Task: estimate the MACE-MPA-0 (machine-learned potential) result for AgCu3Ni2Sn2 (Amm2).
Answer: B$_{0}$ 110 GPa

Q: What does PBE give for SiGe (Pmma)?
A: The B$_{0}$ is 75 GPa.

Q: What does PET-OMat-S (machine-learned potential) give for Hg$_{5}$CdTe$_{6}$ (C2)?
A: The B$_{0}$ is 14 GPa.

Q: What does MACE-MPA-0 (machine-learned potential) give for RhSr$_{4}$SbO$_{8}$ (C2/m)?
A: The B$_{0}$ is 105 GPa.